First-principles data

| Formula | Space group | System | Method | Calculated band gap [eV] |
|---|---|---|---|---|
| BaPdO3 | C2/m | - | HISS+SOC | 4.18 |
| LaPdSn2(100) surface | Cmcm, orthorhombic | 9.0 Å thick | HISS | 0.00 |
| NiAu4Cu5 | P4/mmm, tetragonal | - | GGA-PBEsol | 0.00 |
| TiVSi4 | C2/m | (001) surface, 7.1 Å film | r²SCAN | 0.00 |